{"compound": "bcc Mo bicrystal containing interstitial N at an asymmetric Σ75 boundary, (3 -4 0)∥(2 -11 10), misoriented by 52.2°", "system": "ML-potential energy ranking 133 of 147 (1 = lowest energy), solute loading 0.67 atoms per nm²", "method": "r2SCAN meta-GGA", "shortest N–Mo interatomic distance [Å]": 1.91, "N solute Bader net charge [e]": -1.54, "V_Voronoi(N solute) [Å^3]": 9.1}